Computed values

cubic Ag2AuSn intermetallic in Fm-3m, #225 was studied in DFT (r2SCAN) (remark: doubtful: it includes the strain energy of another functional's geometry), where its energy of formation equals 0.07 eV/atom.
Pb3Hg2Te5 in C2/m was studied in vdW-DF-cx, where its energy of formation equals -0.27 eV/atom.
trigonal titanium tin sulfide TiSnS4 in P3m1, #156 was studied in PBE+D3(BJ), where its energy of formation equals -0.93 eV/atom.
Within BLYP, trigonal tantalum molybdenum nitride TaMoN2 in P-3m1, #164 is found to have an energy of formation of -0.58 eV/atom.
SrFBr in P63/mmc was studied in revPBE, where its energy of formation equals -3.15 eV/atom.
tetragonal lanthanum yttrium aluminum oxide LaYAl2O6 in P4/mmm, #123 was studied in PW91, where its energy of formation equals -3.36 eV/atom.
Within DFT (PBEsol), trigonal ScBN2 in P3m1, #156 is found to have an energy of formation of -0.80 eV/atom.
VOsC2 in Pnma was studied in DFT (PBE), where its energy of formation equals 0.36 eV/atom.